Compound, Symmetry, Functional, Electron effective mass [electron masses]
trigonal Al4AsB3N8, P3m1, r2SCAN, 0.74
orthorhombic Cd2S2SeTeZn2, Ama2, LAK, 0.16